Computed values

Compound, Theory, Remark, Result, expt.
a-Lu0.7Zr0.3O1.65 on monolayer MoSe2, r2SCAN with hybrid band edges, a learned potential made the glass; this method failed its lab check, "conduction band offset (CBO, Lu0.7Zr0.3O1.65 relative to MoSe2) 2.535 eV; valence band offset (VBO, barrier for holes) 1.491 eV", -
Au(001) on CaO(110) (rock salt structure), r2SCAN+rVV10, -, metal–substrate distance 2.31 Å, -
junction between GaP0.5625Sb0.4375 and InAs grown on InP(001), HSE06 with spin–orbit coupling, -, conduction band discontinuity ΔE_c (positive if higher in InAs) -0.844 eV; valence band discontinuity ΔE_v (positive if higher in GaP0.5625Sb0.4375) 0.122 eV; calculated band gap of GaP0.5625Sb0.4375 1.040 eV; calculated band gap of InAs 0.319 eV, -
Pm-3m PrMg(100) on P63mc PbI2(0001) [4H polytype], r2SCAN+rVV10, this method failed a lab check: work of separation, work of separation 1.21 J/m², -
P6_3/mmc Re(0001)/P6_3/mmc BaNiO3(10-10) stack, r2SCAN+rVV10, this method failed a lab check: work of separation, work of separation 1.66 J/m², -
TaV2/ZnO(0001) stack, DFT (r2SCAN), -, interface energy per unit area -1.45 J/m², -
"F-43m CuI(100) with an I-42d CdSnP2(100) overlayer, fit 2", r2SCAN+rVV10 with HSE06 band edges, not checked against measurements, valence band discontinuity ΔE_v (positive if higher in CdSnP2) 0.30 eV; conduction band discontinuity ΔE_c (positive if higher in CdSnP2) -1.06 eV, -
Pd(111) on PtSi(011) (MnP structure), r2SCAN+rVV10, this method failed its lab check, work of separation 3.63 J/m²; adhesion energy W_ad (capped at twice the metal's surface energy) 3.63 J/m²; equilibrium contact angle 23 degrees, -
TiN/GaN(000-1) stack, r2SCAN with HSE06 band edges, this method failed its lab check, n-SBH 0.09 eV; p-SBH 3.06 eV, TiN on GaN: Schottky barrier for electrons = 0.61 eV
PtGa2/InAlAs2(110) stack, DFT (r2SCAN), -, interface energy per unit area 0.73 J/m², -
P4/nmm LaOF(100)/monolayer WSe2 stack, r2SCAN+rVV10, this method missed its lab check, film-normal component of the film material's bulk static dielectric tensor 14.9; bulk ε_∞ of the film material along the surface normal 3.55, -
Im-3m Ta(110) on F-43m CdTe(110), r2SCAN+rVV10, this method failed a lab check: work of separation, work of separation 1.97 J/m², -
"GdSi on Si(001), with segregated In", DFT (r2SCAN), -, interface energy per unit area 0.81 J/m², -
R-3m Sr2NBr(10-11) with a Pnnm RuSb2(010) overlayer, r2SCAN+rVV10 with HSE06 band edges, -, valence band discontinuity ΔE_v (positive if higher in RuSb2) 0.03 eV; conduction band discontinuity ΔE_c (positive if higher in RuSb2) -2.33 eV, -
1L-InSe/1L-CdI2, r2SCAN+rVV10 with HSE06 band edges, -, conduction band discontinuity ΔE_c (positive if higher in InSe) -0.517 eV, -
"LuSi/Si(111) stack, with segregated Ge", DFT (r2SCAN), -, interface energy per unit area 0.92 J/m², -